With PET-MAD-S 1.6 (machine-learned potential), we obtain for cesium beryllium phosphide (CsBeP) (P-6m2, hexagonal) a bulk modulus of 45 GPa.
Calculations on sodium barium niobium oxide (NaBaNb2O6) (P4/mmm, tetragonal) with HSE06 yield a lowest optical phonon at the zone centre (negative if imaginary) of 54.26 cm⁻¹.